DFT results

formula  symmetry  case  theory  remark  result  experiment
(11-20)-oriented BaBiLi surface  P-6m2  12.1 Å thick layer  PBE+rVV10L  doubtful: it includes the strain energy of another functional's geometry  E_surf 0.71 J m-2  -
Ag2Cl6Re  R-3  two-dimensional structure, 2 ML  rev-vdW-DF2  -  energy of cleavage 0.28 J m-2  -
Ge3O8Si  Immm  neutral Vac_O (site 1 of 3), calculated in a cell of 36 atoms  DFT (PBE)  -  calculated largest energy gap near the Fermi level 1.490 eV; calculated gap between the highest occupied and lowest unoccupied levels 1.490 eV  -
SSb6Se4Te4  Cm  two-dimensional structure, thickness 1 layer  rVV10  doubtful  E_vac − E_CBM 4.82 eV  -
Li4Ag2InBi  R3m  (11-20) surface, 7.0 Å film  DFT (PBEsol)  -  ⟨dNN⟩ 2.701 Å; slab thickness between the outermost nuclei 5.138 Å; separation of the closest pair of atoms 2.616 Å  -
germanium phosphide  -  As_Ge (site 3 of 3) in a sheet, 1 of 18 replaced  HSE06+D3(BJ)  -  calculated largest energy gap near the Fermi level 1.523 eV; calculated gap between the highest occupied and lowest unoccupied levels 0.572 eV; M_tot per cell 1 Bohr magnetons; maximum spin magnetic moment on a single atom 0.092 Bohr magnetons  -
(11-20)-oriented CaSb2Zn2 surface  P-3m1  6.6 Å thick layer  MACE-MPA-0 (machine-learned potential)  -  E_surf 0.49 J m-2  -
(11-20)-oriented Cd2SSe surface  P3m1  6.4 Å thick layer  PET-OMAD-S+D3(BJ) (machine-learned potential)  -  E_surf 0.58 J m-2  -
SSeSn  P3m1  -  DFT (LDA)  -  orientationally averaged effective hole mass (harmonic average) 0.646 m_e  -
hcp Ni  P63/mmc  (10-10) surface, 12.7 Å film  MEAM (force field)  -  E_surf 1.67 J m-2  Ni (Fm-3m): mean surface energy = 2.28 J/m²
TaMoSe4  P-6m2  neutral Se-on-Mo antisite, 24-atom cell  optB88-vdW  -  D(E) averaged from about 0.4 eV below to about 0.4 eV above EF 0.534 states/eV per atom  -
C2NbTi  P4/mmm  -  PET-OMat-S (machine-learned potential)  -  average volume per atom 10.9 Å3/atom  -
Au4O3S3  C2  -  DFT (LDA)  doubtful  static dielectric constant 15.8  -
NbPS  Immm  -  DFT (r2SCAN)  -  D(E) averaged from about 0.2 eV below to about 0.2 eV above EF 0.553 states/eV per atom  -
NiSbSe  P213  -  DFT (r2SCAN)  doubtful: it includes the strain energy of another functional's geometry  ΔHf -0.30 eV per atom  -
AlO3V  R-3  -  SevenNet-0 (machine-learned potential)  -  average volume per atom 9.7 Å3/atom  -